First-principles data

GGA-PBEsol gives AlGaIn2Se4 (space group I222) (remark: doubtful: the cell and its end members may not have kept one structure) a mixing energy relative to In3GaSe4 and Al3GaSe4 in the I-42m structure of 81.88 meV atom⁻¹.